{"compound": "Mg2O4Pd", "space_group": "Imma", "method": "DFT (r2SCAN)", "mean Bader basin volume (Mg) [Å³]": 4.9, "mean Bader basin volume (Pd) [Å³]": 10.9, "mean Bader basin volume (O) [Å³]": 13.9}
{"compound": "CuNiScTi", "space_group": "F-43m", "method": "DFT (r2SCAN)", "mean Bader basin volume (Sc) [Å³]": 10.4, "mean Bader basin volume (Ti) [Å³]": 11.5, "mean Bader basin volume (Ni) [Å³]": 19.7, "mean Bader basin volume (Cu) [Å³]": 18.4}
{"compound": "C19H16ClNO2", "space_group": "P-1", "method": "r2SCAN+rVV10", "mean Bader basin volume (C) [Å³]": 9.9, "mean Bader basin volume (H) [Å³]": 6.6, "mean Bader basin volume (O) [Å³]": 16.1, "mean Bader basin volume (N) [Å³]": 15.5, "mean Bader basin volume (Cl) [Å³]": 31.1}
{"compound": "BaEuMnS3", "space_group": "Cmcm", "method": "r2SCAN+rVV10", "mean Bader basin volume (Ba) [Å³]": 27.1, "mean Bader basin volume (Eu) [Å³]": 18.8, "mean Bader basin volume (Mn) [Å³]": 13.4, "mean Bader basin volume (S) [Å³]": 31.3}
{"compound": "Ca4Ni3Cu", "space_group": "Pmm2", "method": "DFT (r2SCAN)", "mean Bader basin volume (Ca) [Å³]": 15.8, "mean Bader basin volume (Ni) [Å³]": 28.5, "mean Bader basin volume (Cu) [Å³]": 28.6}
{"compound": "Sr3Ni2Ir7", "space_group": "R-3m", "method": "DFT (r2SCAN)", "mean Bader basin volume (Sr) [Å³]": 15.9, "mean Bader basin volume (Ni) [Å³]": 11.6, "mean Bader basin volume (Ir) [Å³]": 20.1}
{"compound": "AsCaGe", "space_group": "P4/nmm", "method": "DFT (r2SCAN)", "mean Bader basin volume (Ca) [Å³]": 13.9, "mean Bader basin volume (Ge) [Å³]": 24.7, "mean Bader basin volume (As) [Å³]": 34.2}
{"compound": "La2NSb", "space_group": "Pnma", "method": "r2SCAN+rVV10", "mean Bader basin volume (La) [Å³]": 23.3, "mean Bader basin volume (Sb) [Å³]": 45.5, "mean Bader basin volume (N) [Å³]": 17.5}
{"compound": "KSrNpO4", "space_group": "I4mm", "method": "r2SCAN+U", "mean Bader basin volume (K) [Å³]": 19.3, "mean Bader basin volume (Sr) [Å³]": 19.2, "mean Bader basin volume (Np) [Å³]": 14.8, "mean Bader basin volume (O) [Å³]": 17.1}
{"compound": "O7P2SnZn", "space_group": "P-1", "method": "DFT (r2SCAN)", "mean Bader basin volume (Zn) [Å³]": 10.6, "mean Bader basin volume (Sn) [Å³]": 19.4, "mean Bader basin volume (P) [Å³]": 2.8, "mean Bader basin volume (O) [Å³]": 14.5}
{"compound": "Ba2CoPtN", "space_group": "P4/mmm", "method": "DFT (r2SCAN)", "mean Bader basin volume (Ba) [Å³]": 24.7, "mean Bader basin volume (Co) [Å³]": 18.0, "mean Bader basin volume (Pt) [Å³]": 33.4, "mean Bader basin volume (N) [Å³]": 14.2}
{"compound": "AuBa2Pt", "space_group": "Fm-3m", "method": "DFT (r2SCAN)", "mean Bader basin volume (Ba) [Å³]": 25.7, "mean Bader basin volume (Pt) [Å³]": 34.6, "mean Bader basin volume (Au) [Å³]": 32.4}
{"compound": "ClHoS", "space_group": "Pmmn", "method": "r2SCAN+rVV10", "mean Bader basin volume (Ho) [Å³]": 15.0, "mean Bader basin volume (S) [Å³]": 30.3, "mean Bader basin volume (Cl) [Å³]": 32.4}
{"compound": "Cu5PdSc6", "space_group": "Cmmm", "method": "DFT (r2SCAN)", "mean Bader basin volume (Sc) [Å³]": 11.5, "mean Bader basin volume (Pd) [Å³]": 26.2, "mean Bader basin volume (Cu) [Å³]": 22.1}
{"compound": "Br5In2RbZn", "space_group": "I4/mcm", "method": "r2SCAN+rVV10", "mean Bader basin volume (Rb) [Å³]": 27.5, "mean Bader basin volume (Zn) [Å³]": 13.4, "mean Bader basin volume (In) [Å³]": 28.5, "mean Bader basin volume (Br) [Å³]": 36.1}
{"compound": "Pt3Ag2Au", "space_group": "P-3m1", "method": "DFT (r2SCAN)", "mean Bader basin volume (Pt) [Å³]": 17.1, "mean Bader basin volume (Ag) [Å³]": 14.7, "mean Bader basin volume (Au) [Å³]": 16.1}
{"compound": "Ce2HRh6", "space_group": "Fm-3m", "method": "DFT (r2SCAN)", "mean Bader basin volume (Ce) [Å³]": 16.0, "mean Bader basin volume (Rh) [Å³]": 16.4, "mean Bader basin volume (H) [Å³]": 2.9}
{"compound": "double perovskite InO6ReSr2", "method": "DFT (r2SCAN)", "mean Bader basin volume (Sr) [Å³]": 16.0, "mean Bader basin volume (In) [Å³]": 11.1, "mean Bader basin volume (Re) [Å³]": 10.2, "mean Bader basin volume (O) [Å³]": 13.1}
{"compound": "InPd6Sb2", "space_group": "P-62m", "method": "DFT (r2SCAN)", "mean Bader basin volume (Pd) [Å³]": 17.3, "mean Bader basin volume (In) [Å³]": 15.2, "mean Bader basin volume (Sb) [Å³]": 17.9}
{"compound": "CaWN3", "space_group": "C2/m", "method": "DFT (r2SCAN)", "mean Bader basin volume (Ca) [Å³]": 13.1, "mean Bader basin volume (W) [Å³]": 11.6, "mean Bader basin volume (N) [Å³]": 15.9}
{"compound": "Al2CoZr6", "space_group": "P-62m", "method": "DFT (r2SCAN)", "mean Bader basin volume (Zr) [Å³]": 18.4, "mean Bader basin volume (Co) [Å³]": 21.3, "mean Bader basin volume (Al) [Å³]": 24.9}
{"compound": "C2NbZr2", "space_group": "C2/m", "method": "DFT (r2SCAN)", "mean Bader basin volume (Zr) [Å³]": 13.5, "mean Bader basin volume (Nb) [Å³]": 19.2, "mean Bader basin volume (C) [Å³]": 14.0}
{"compound": "K4La3S8Y", "space_group": "R-3m", "method": "r2SCAN+rVV10", "mean Bader basin volume (K) [Å³]": 21.3, "mean Bader basin volume (La) [Å³]": 21.3, "mean Bader basin volume (Y) [Å³]": 15.1, "mean Bader basin volume (S) [Å³]": 35.3}
{"compound": "MnPt3", "space_group": "I4/mmm", "method": "DFT (r2SCAN)", "mean Bader basin volume (Mn) [Å³]": 9.7, "mean Bader basin volume (Pt) [Å³]": 16.8}